Crystal & System & Method & Remark & Result \\
\hline
low quartz (SiO$_2$) & Sn$_{\mathrm{Si}}$-C$_{\mathrm{O}}$ pair, charge -1, C1 symmetry, local vibrational mode: the only one, mainly a stretch of Si-C, in a phonon gap & RPBE at r2SCAN's lattice & its lab check passed, but had no case like this & harmonic frequency 913 cm^-1 \\
bare Si(001) slab with the (2×1) reconstruction & band of the symmetric Si-H stretch of SiH2 bonded to C and Ge (one mode per cell) at the reacting site after the step SiH3CH3(g) → SiH2CH3* + H* (at neighbouring atoms of two dimers in one row (bare Si and bare Ge)), 2.4 nm² supercell & DFT (PBEsol) & the product may have lower forms & harmonic vibrational frequency 2135 cm^-1 \\